[DFT (r2SCAN)] CoSi₂ in Fm3̄m, point defect Irᵢ: defect relaxation volume (192-site supercell) = 10.3 Å³, nearest defect atom–Si distance = 2.47 angstrom, Bader charge on the Ir point-defect atom = -1.45 e
[DFT (r2SCAN)] Σ3 (111)[1-10] symmetric tilt grain boundary in diamond-cubic C (remark: not checked against measurements): work of separation, W_sep = 9.34 J m⁻²
[HSE06-D3(BJ)//r²SCAN+rVV10] amorphous HfO2 with 6.7 OH per nm², reaction O-H* + HfCl4 → O-HfCl3* + HCl at a full inhibitor layer of butylphosphonic acid (bound by BuPO3H2 + OH* → PC4H10O3* + H2O; 3.3 per nm²), less one molecule per cell,, 1.19 nm² cell (remark: not checked against measurements; one patch of a glass that a learned potential made): reaction energy from the separated reactants to the separated products = -1.43 eV
[r²SCAN+rVV10] zinc and tantalum co-doped AlN, hexagonal BN-like polymorph with planarity enforced, 16.7% and 8.33% of cation sites respectively, zero stress, one Al₃₆Zn₈Ta₄N₄₈ special quasirandom structure (SQS): effective coordination number of Al = 4.5, mean Al bond length = 1.949 angstrom, effective coordination number of Zn = 4.5, mean Zn bond length = 2.063 angstrom, effective coordination number of Ta = 4.7, mean Ta bond length = 2.003 angstrom
[DFT (PBEsol)] Pt in Fm3̄m, freestanding (111) thin film (t = 4.98 nm), 22-layer slab at 300 K, current in the [101̄] direction, from site projections within atomic spheres: proportion of conductance from surface states in the ballistic limit (weight within 5 Å of the surface exceeding 75%) = 1 %
[LAK on r²SCAN geometries] amorphous InGaZnO_x (In/Ga/Zn molar ratio 3/1/1), In atom (bonded to 6 O; 3.84 Å from the defect) at an O vacancy (charge 0; the missing O was bonded to 3 In and 1 Ga; nearest metals In at 1.7 Å, Ga at 1.7 Å, In at 2.6 Å, In at 2.8 Å and In at 3.5 Å) (remark: such values missed their lab check, which had only other elements; a learned potential made the glass): QCC C_Q for In-115 = -182 MHz
[rev-vdW-DF2 with HSE06 band edges] 3C-SiC in F4̄3m, point defect Cr(Si), Δμi = 0 for all elements, relative to the elemental phases (remark: not checked against measurements): defect formation energy with EF halfway between the VBM and CBM = 2.54 eV, favoured charge state with the Fermi energy at the middle of the band gap = 0.00 e
[transition-state theory on rev-vdW-DF2//r²SCAN+rVV10] methylated amorphous SiO2 (a model of SiOCH), with 2.8 Si-CH3 and 1.4 OH per nm², GeH4 adsorbed, 1.45 nm² cell, gas at 10 Pa (remark: not checked against measurements; one patch of a glass that a learned potential made; the slab may have a lower form): lg θeq for molecular adsorption at 250 °C, with no reactions considered = -7.7
[r²SCAN+rVV10//rev-vdW-DF2] dissociation of adsorbed SiBrI₃ into SiI₃* and Br* on Si-terminated NbSi₂(101̄2) (remark: not checked against measurements): ΔEr (each adsorbed species calculated separately) = -1.59 eV
[ωB97M-V/SMD//B3LYP-D4] the aqueous cleavage of the Si-N bond of Si(OH)3-NHSiH3 (a cluster model of silicon nitride) by F⁻ with NH4⁺, 3 further explicit waters, etchant at 1 mol/L, its parts already together, associative path (remark: this method missed its lab check; the change with temperature is unreliable; ωB97M-V's Si-N barriers are far below those from measured etch rates): Gibbs energy of activation at 80 °C taken as the largest increase from the reactants or any preceding minimum = 50.0 kJ mol⁻¹, base-10 logarithm of the per-bond Eyring rate in s⁻¹ at 80 °C and a pre-associated etchant concentration of 1 mol L⁻¹ = 5.5
[r²SCAN+rVV10] monoclinic As₂Se₃, point defect Ru(As), Wyckoff position 4e, coordinated by 3 Se at 2.42 Å on average (remark: this charge state isn't settled): d_min(Ru–Se), q = +1 = 2.34 angstrom, displacement of Ru from the lattice site in charge state +1 = 0.33 angstrom, d_min(Ru–Se), q = 0 = 2.34 angstrom, displacement of Ru from the lattice site in charge state 0 = 0.31 angstrom, d_min(Ru–Se), q = -1 = 2.43 angstrom, displacement of Ru from the lattice site in charge state -1 = 0.53 angstrom
[HSE06//r²SCAN+rVV10] initially bare bixbyite In2O3(111), after adsorbing 6.8 HCl per nm², 1.78 nm² cell (remark: a rebuilt layer, which a real surface needn't reach): valence-band maximum (VBM) of the upper half-slab on the absolute vacuum scale = -8.76 eV, LUMO energy of the top half of the slab with respect to the vacuum level = -4.78 eV
[r²SCAN+rVV10] free-standing (001) slab of tetragonal (P42/nmc) ZrO₂ with 6 cation layers, indexed with a = 3.6 Å, b = 3.6 Å, c = 5.2 Å, coverage of 3 H₂O per 26 Å² on each surface (remark: not checked against measurements; the film left that phase as it relaxed, and what it became depends on the search): excess stress per surface in the direction of the 5.08 Å cell edge (positive values tensile) = -3.16 N/m, half the slab's total excess 2D stress perpendicular to the 5.08 Å lattice vector (tensile positive) = -2.53 N/m, magnitude of the excess shear force per unit length per face along the 5.08 Å cell edge = 1.18 N/m
[r²SCAN ΔSCF on r²SCAN+rVV10 geometries] clean AlN(101̄0) surface, C atom (bonded to 3 H and N; one of 2 alike) of intact adsorbed SiMe3(NMe2), surface concentration Γ = 1.08 nm⁻² (remark: not checked against measurements; at best metastable, as a reacted form is lower): ΔBE(C 1s) vs. C bonded to 3 H and 1 N in Me3SiNMe2(g) = -0.22 eV, C 1s core-level shift in the initial-state approximation, referenced to C bonded to 3 H and N in gaseous Me3SiNMe2 = 1.24 eV, final-state term of ΔEB(C 1s) relative to C bonded to 3 H and N in gaseous (CH3)3SiN(CH3)2 = -1.46 eV
[rev-vdW-DF2] the reaction CH3C(CH2)N* + O* → CH3C(CH)N* + OH* on Mo(110) (remark: not checked against measurements): ΔEr (each adsorbed species calculated separately) = 0.71 eV
[hybrid DFT (HSE06)] interstitial O in amorphous Ga-Zn-O with an Ga/Zn atomic ratio of 1/5, mean over sites, EF = Ec, versus ½O₂ (remark: a learned potential made the glass; not checked against measurements, and a related check on crystals missed): formation energy in charge state 0 = 0.80 eV, formation energy in charge state -2 = -1.47 eV